Calculated properties

When a surface O atom (bonded to 2 Ga, and to Hf of the adsorbate; 0.5 Å above the adsorbate-free surface's top heavy atom) beside intact adsorbed HfCl4 on β-Ga2O3 (010) surface without adsorbates (coverage 0.73 per nm²) is calculated with r2SCAN ΔSCF on r2SCAN+rVV10 geometries (remark: its lab check passed, but had no case like this; the surface is metastable, as it has a lower form; at best metastable, as a reacted form is lower; a bond of the surface opens), the O 1s binding energy (referenced to the vacuum level of the adsorbate-free surface, calibrated to one measured line) is 537.25 eV, the O 1s CLS relative to the substrate component is 0.91 eV, the O 1s initial-state shift vs. the substrate line is 1.08 eV and the O 1s XPS shift due to final-state effects, measured from the substrate's own peak is -0.17 eV.
We ran r2SCAN on a free-standing [110] nanowire (d = 1.83 nm) of RuAl (ruthenium monoaluminide) (space group Pm-3m) (84 atoms per repeat, as Al42Ru42) (remark: magnetic here, unlike the bulk, perhaps spuriously) and found that its average change in bond distances from the unrelaxed bulk cut to the optimized geometry is -0.8 % and its greatest width of the nanowire between atomic centres is 17.6 Å.
We ran RPBE on r2SCAN geometries on a Zn atom occupying a Ti lattice site in RuTi (space group Pm-3m) (remark: not checked against measurements; may not be converged with the cell's size) and found that its heat of solution of zinc (references: bulk Zn and bulk Ti) is 0.87 eV.
When the aqueous conversion of [Fe(C9H6NO)(H2O)4]²⁺ (octahedral, sextet, ligand bound by 1 phenolic O and 1 ring N) to [Fe(C9H6NO)(H2O)3]²⁺ (trigonal bipyramidal, sextet, ligand bound by 1 phenolic O and 1 ring N) (balanced by liquid water; ligand, in any protonation state: 8-hydroxyquinolinate) is calculated with ωB97M-V/SMD//B3LYP-D4 with no outer waters (remark: not checked against measurements; a ligand is largely a radical, so the oxidation state is only formal), the standard ΔG at 25 °C is 11.8 kJ mol⁻¹.
When W in an interstitial position in rutile magnesium difluoride (space group P4_2/mnm) (with the pure elements as reservoirs) is calculated with rev-vdW-DF2 with HSE06 band edges (remark: a lower state may be missing; an unsure finite-size correction; not checked against measurements), the formation energy ΔEf with the Fermi level at the center of the bandgap is 7.69 eV and the thermodynamically stable charge state at EF = E_VBM + Eg/2 is 3 e.
We ran r2SCAN ΔSCF on S on As's site next to Si on As's site in zinc-blende GaAs (space group F-43m) (charge 0, atom: S with 4 Ga at 2.46 to 2.54 Å, part of the defect) (remark: such values missed their lab check, which had only other elements; one k-point can split like atoms by about 0.3 eV) and found that its S 2p core-level binding energy shift relative to substitutional S on the As site in charge state +1 is -0.28 eV, its initial-state contribution to the S 2p core-level shift relative to substitutional S on the As site in charge state +1 is -0.28 eV and its final-state component of the S 2p CLS (vs. S_As with q = +1) is 0.00 eV.
We ran HSE06 on r2SCAN geometries on an In atom (neighbours O at 2.12, 2.18, 2.21, 2.25 and 2.26 Å; H at 1.95 Å; nearest metal In at 3.10 Å; 1.95 Å from the defect) at an O vacancy holding one H (charge +1; as H on metal; the missing O was bonded to 4 In; nearest metals In at 2.0 Å, In at 2.0 Å, In at 2.3 Å, In at 3.6 Å and In at 3.6 Å) in non-crystalline In–Ga–Zn oxide with [In]:[Ga]:[Zn] = 5:1:3 (remark: such values missed their lab check, which had only other elements; a learned potential made the glass) and found that its ¹¹⁵In quadrupolar coupling constant C_Q is 89 MHz and its quadrupolar asymmetry is 0.56.
We ran HSE06 on Si on Hf's site near the interface of monoclinic HfO2(001) on amorphous SiO2 (3.9 Å into the monoclinic HfO2 from interface 1, at a site bonded to 7 O) (remark: one site in one model; a metastable level; includes a wider rearrangement of the stack; this method missed its lab check) and found that its optical level for charge +1 to 0, above the valence-band maximum of monoclinic HfO2 is 3.28 eV, its reorganisation energy released in charge state 0 after vertical charge transition from +1 is 1.85 eV, its optical level for charge 0 to +1, above the valence-band maximum of monoclinic HfO2 is 0.01 eV, its reorganisation energy released in charge state +1 after vertical charge transition from 0 is 1.42 eV and its ΔQ (+1/0) is 4.1 amu^½ Å.
When the encounter complex of Pt(CH3)2(CO) and SiH2Cl2 en route to the oxidative-addition product Pt(SiH2Cl)(CH3)2Cl(CO) in the gas phase (singlet) is calculated with ωB97M-V//ωB97X-D3(BJ) (remark: not checked against measurements), the ΔH(298 K) relative to separated reactants is -90.1 kJ mol⁻¹.
When a vacant Si site on the (110) surface of C11b-phase MoSi2 with mixed Mo/Si termination (ideal cut) is calculated with RPBE (remark: the same calculation in r2SCAN missed its lab check on pure metals' adatoms; this ideal face wouldn't be stable in equilibrium; may not be converged with the cell's size), the sum of formation and migration energies for diffusion along [-110], stoichiometric composition at 300 °C is 1.57 eV and the effective diffusion barrier across [-110], formation energy plus migration barrier, stoichiometric crystal at 300 °C is 1.59 eV.
We ran r2SCAN on r2SCAN+rVV10 geometries on a vacuum-separated Hf0.5Zr0.5O2 (100) slab containing 6 cation planes and constructed from the non-centrosymmetric orthorhombic structure (space group Pca2_1) (polar axis c, Hf and Zr in alternate planes, 1×2 cell, bare, doped with 1 Ta for Hf and 1 N for O per 51 Å² cell, dopants in the second cation layer at the face with the lower vacuum level before doping) (remark: the same calculation in r2SCAN+rVV10 missed its lab check; the doped film is only metastable; the doped film is only metastable with the dopants in the middle) and found that its Ta segregation energy relative to the central layer of the film, negative for favorable segregation is -0.161 eV per Ta.
When the reaction TiCpCl3* → TiCl3* + (Cp)* on Si-terminated C54-TiSi2(111) precovered with 17.6 Ti per nm² (1.36 nm² cell) is calculated with harmonic transition-state theory on optB88-vdW//rev-vdW-DF2 (remark: the same calculation in rev-vdW-DF2 missed its lab check on clean surfaces' barriers; DFT didn't follow the whole path; may be too fast, as any rise to the separated fragments isn't counted), the log10 of the reaction probability per incident gas molecule at 300 °C is 0.0.